Calculated properties

| Formula | Symmetry | Method | Remark | Result |
|---|---|---|---|---|
| Ca₂SnGeN₄ | Pmn2₁ | r2SCAN | signs depend on the cell's orientation | second-order non-linear optical coefficient d33 -0.78 pm/V |
| BeSnN2 | Pna21 | r2SCAN | signs depend on the cell's orientation | second-order non-linear optical coefficient d33 -0.27 pm/V |
| Na₂NiO₂ | Cmc2₁ | r2SCAN | signs depend on the cell's orientation | second-order non-linear optical coefficient d31 2.64 pm/V; second-order non-linear optical coefficient d33 1.70 pm/V; second-order non-linear optical coefficient d32 -0.08 pm/V |